Computed values

* Al$_3$As$_5$Ga$_2$ (Cm), germanium substituting for gallium (GeGa) (site 1 of 2), 1 out of 6: DFT (r2SCAN) lattice parameter b 4.031 Å, ⟨d$_{NN}$⟩ (dopant site, 4-fold coordination) 2.514 Å, relative change in mean atomic volume 0.988 %
* Na3LiI4 (R-3m), (10-10) surface, 3.9 Å film: WC VBM depth below vacuum 5.46 eV